Simulation summary

* BaMg₂AgGe [No. 107], Zn incorporated on the Ge sublattice, 1 out of 5: hybrid DFT (HSE06) N(E) within ~0.4 eV of EF 0.406 states/eV per atom
* In8Se3S [Cm]: DFT (r2SCAN) N(E) within ~0.4 eV of EF 0.242 states/eV per atom, Γ-point frequency of the computational cell's topmost phonon branch 161.8 cm^-1, ΔE_mix vs. Cmcm In₂Se and Cmcm In₂S 2.585 meV per atom
* WMoIr₃Co₃ [No. 187]: DFT-PBEsol N(E) within ~0.4 eV of EF 0.770 states/eV per atom, spin polarization ratio near the Fermi energy 3.05 %, largest single-site spin moment (m_max) 0.512 μB
* Pd3In [Pmmn], Mg substituting for In, 1 in 8: hybrid DFT (HSE06) N(E) within ~0.4 eV of EF 0.287 states/eV per atom
* Mn₂As₂Se₅S₃ [No. 1]: DFT (LDA) N(E) within ~0.4 eV of EF 0.362 states/eV per atom, spin polarization ratio near the Fermi energy -11.16 %, largest single-site spin moment (m_max) 2.649 μB
* Ba3Sr4 [I4/mmm]: DFT-PBEsol N(E) within ~0.4 eV of EF 1.380 states/eV per atom
* HfRuFeGa [F-43m], neutral Hf-on-Ru antisite, 32-atom cell: DFT-PBEsol N(E) within ~0.4 eV of EF 0.903 states/eV per atom, spin polarization ratio near the Fermi energy -33.43 %, M_tot per cell 3.493 μB, largest single-site spin moment (m_max) 0.558 μB
* D022 TiAl3 [I4/mmm], W substituting for Ti, 1 in 9: DFT-PBEsol N(E) within ~0.4 eV of EF 0.400 states/eV per atom
* La₂NiPtSn [No. 6]: TM N(E) within ~0.4 eV of EF 0.718 states/eV per atom
* ZrCoPt₂ [No. 123]: r²SCAN+rVV10 N(E) within ~0.4 eV of EF 0.389 states/eV per atom, spin polarization ratio near the Fermi energy -57.71 %, largest single-site spin moment (m_max) 1.306 μB
* FeSi [Pm-3m], Ge substituting for Si, 1 in 16: DFT-PBEsol N(E) within ~0.4 eV of EF 0.497 states/eV per atom
* La₂CuZn₄Al₃ [No. 115], neutral Zn vacancy (site 2 of 3), periodic cell with 30 atoms: DFT-PBEsol N(E) within ~0.4 eV of EF 0.549 states/eV per atom